DFT results

When monolayer BiOI on Pb(111) is calculated with r²SCAN+rVV10, the unrelaxed work of separation is 0.315 J/m², the spacing is 3.60 Å, the work function of the contact is 3.81 eV and the change of vacuum level on adding the sheet is 0.480 eV.